Calculated properties

Ti5Fe2SiC5 (space group P4/mmm) | r²SCAN | G-modulus 153 GPa | Young's modulus (Y) 374 GPa
Li3Mg2Mo3O8 (space group I213) | r²SCAN+U | G-modulus 82 GPa | Young's modulus (Y) 205 GPa